First-principles data

- non-crystalline InGaZnO4 formed by cooling at 3 kelvin per picosecond, O atom (bonded to 1 In, 1 Ga and 1 Zn; 3.96 Å from the defect) at interstitial H (charge -1; as H on metal; nearest metals Zn at 1.8 Å, Zn at 2.0 Å, Ga at 2.0 Å, Ga at 2.8 Å and Zn at 3.1 Å): r2SCAN (remark: such values missed their lab check; a learned potential made the glass; usually not the lowest form at this charge) quadrupole coupling C_Q of ¹⁷O 4.59 MHz, field-gradient asymmetry η 0.54